First-principles data

G0W0 from r2SCAN (with r2SCAN's spin-orbit coupling added) predicts that Ti2HfO6 (space group C2/m) has a calculated offset of the smallest direct gap above the band gap in G0W0 with SOC of 0.15 eV.

GGA-PBEsol gives the (20-21) surface of Ni2TaSi (space group P63/mmc) (no spin) a γ_surf of 2.87 J m-2.

GGA-PBEsol gives the (001) surface plane of SnLa2Sb2Se3 (space group P4/nmm) a γ_surf of 0.15 J m-2.

r²SCAN predicts that the (100) surface plane of SnCaKRbO4 (space group I-4) (remark: on (100), next to K, O and Rb) has an Ea(H2(g) dissociative adsorption, r2SCAN) of 0.12 eV, an activation barrier Ea for H2(ads) dissociation calculated with the r2SCAN functional of 0.31 eV and an ETS(H2 dissociation, r²SCAN) of 0.12 eV.

HSE06 gives Ga2BeN2 (space group P3m1) a calculated band-gap energy of 2.13 eV.

r2SCAN+rVV10 predicts that the (001) surface plane of chalcostibite CuSbS2 has a valence band maximum below the vacuum level of 4.40 eV. In the lab, CuSbS2 (Pnma) shows an ionisation energy of 4.98 eV (XPS).

r²SCAN predicts that the (100) surface plane of GaSc31Se32S16 (space group C2/m) has a γ_surf of 1.20 J m-2.

r²SCAN predicts that Ir2Tl2O7 (space group P3121) has a density ρ of 11.20 g/cm³, a formation energy ΔEcp relative to the most competing phases of 23 meV/atom, a cohesion energy of 4.38 eV/atom and a density of states at the Fermi level of 0.34 per eV per atom.